Simulation summary

Task: estimate the r²SCAN result for a neutral S vacancy in chalcopyrite CuGaS2 in I-42d (S-rich).
Answer: energy of formation 3.0 eV

Task: estimate the r²SCAN result for a neutral nitrogen vacancy (V<sub>N</sub>) in Sc<sub>2</sub>GeN in P6<sub>3</sub>/mmc, No. 194 (N-rich conditions).
Answer: energy of formation 5.1 eV

Task: estimate the r²SCAN result for a neutral oxygen vacancy (V<sub>O</sub>) in Ruddlesden-Popper Sr<sub>2</sub>HfO<sub>4</sub> in I4/mmm, No. 139 (O-rich conditions).
Answer: energy of formation 6.4 eV

Q: What does r2SCAN+rVV10 give for a neutral cadmium vacancy (V<sub>Cd</sub>) in BaCdSb<sub>2</sub> in Pnma, No. 62 (Cd-rich conditions)?
A: The energy of formation is 1.1 eV.

Q: What does r2SCAN+rVV10 give for a neutral selenium vacancy (V<sub>Se</sub>) in Zn<sub>2</sub>BeSe<sub>3</sub> in I-4m2, No. 119 (Se-rich conditions)?
A: The energy of formation is 3.7 eV.

Q: What does r²SCAN give for a neutral indium vacancy (V<sub>In</sub>) in LaIrIn<sub>2</sub> in Cmcm, No. 63 (In-rich conditions)?
A: The energy of formation is 1.6 eV.

Task: estimate the r²SCAN result for a neutral nitrogen vacancy (V<sub>N</sub>) in ZnSc<sub>3</sub>N<sub>2</sub> in P6<sub>3</sub>/mmc, No. 194 (N-rich conditions).
Answer: energy of formation 4.7 eV

Task: estimate the r²SCAN result for a neutral germanium vacancy (V<sub>Ge</sub>) in Hf<sub>3</sub>GeN<sub>2</sub> in P6<sub>3</sub>/mmc, No. 194 (Ge-rich conditions).
Answer: energy of formation 1.6 eV

Task: estimate the r2SCAN+rVV10 result for a neutral Pb vacancy in Pb4Se3S in P4/mmm (Pb-rich).
Answer: energy of formation 1.8 eV

Task: estimate the r²SCAN result for a neutral O vacancy in MgRuO4 in P2/c (O-rich).
Answer: energy of formation 1.8 eV

Task: estimate the r²SCAN result for a neutral oxygen vacancy (V<sub>O</sub>) in Mg<sub>2</sub>Al<sub>2</sub>Ti<sub>5</sub>O<sub>15</sub> in C2/m, No. 12 (O-rich conditions).
Answer: energy of formation 3.2 eV

Q: What does r²SCAN give for a neutral Co vacancy in HfCoPt2 in P4/mmm (Co-rich)?
A: The energy of formation is 1.0 eV.

Q: What does r2SCAN+rVV10 give for a neutral Te vacancy in CsBiHgTe3 in Cmcm (Te-rich)?
A: The energy of formation is 1.4 eV.

Task: estimate the r2SCAN+U result for a neutral O vacancy in Na2BaMnV2O8 in P-3 (O-rich).
Answer: energy of formation 5.2 eV

Q: What does r2SCAN+rVV10 give for a neutral zinc vacancy (V<sub>Zn</sub>) in Zn<sub>2</sub>BeO<sub>3</sub> in Cmc2<sub>1</sub>, No. 36 (Zn-rich conditions)?
A: The energy of formation is 6.2 eV.

Q: What does r²SCAN give for a neutral selenium vacancy (V<sub>Se</sub>) in KCuPdSe<sub>5</sub> in P2<sub>1</sub>/m, No. 11 (Se-rich conditions)?
A: The energy of formation is 0.3 eV.